Simulation summary

- Nb3B2 in #127, dilute Sc impurity: r2SCAN meta-GGA heat of solution of Sc 0.79 eV, heat of solution of Sc at saturation 0.79 eV, change of volume by one atom of Sc 1.6 Å³
- Ta2Nb5Co6 in #166, dilute Sc impurity: r2SCAN meta-GGA heat of solution of Sc 0.05 eV, heat of solution of Sc at saturation 0.51 eV, change of volume by one atom of Sc 1.5 Å³